Simulation summary

Crystal; Symmetry; Theory; Remark; Total magnetic moment per atom [μ_B/atom]
In5Mg7; P4/mmm; r²SCAN; -; 0.00
FeSb2O6; P42/mnm; r²SCAN; the magnetic order is undecided; 0.46
CoTmCl; P-3m1; r2SCAN+rVV10; "4f moments left out; the magnetic order is undecided"; 0.36
samarium chromite; Pnma; r2SCAN+U; 4f moments left out; 0.00
Ga3Mn2; P-3m1; r²SCAN; the magnetic order is undecided; 1.32
Cd2BaCl6; P-31m; r2SCAN+rVV10; -; 0.00
NiZr2Ge; P21/m; r²SCAN; -; 0.00
Sr3As4; Fdd2; r²SCAN; -; 0.00